Q: What does AM05 give for L10 PdPt (P4/mmm, no. 123) (remark: doubtful: it includes the strain energy of another functional's geometry)?
A: The mixing energy relative to Pd and Pt in the Fm-3m structure is -30.61 meV per atom.